{"formula": "LaCo4B", "sg": "P6/mmm", "case": "spins ferromagnetic", "xc": "TASK", "net spin moment [μB per atom]": 0.7, "expt.": "LaCo4B (CeCo4B type, P6/mmm): saturation moment per atom 0.533 μB"}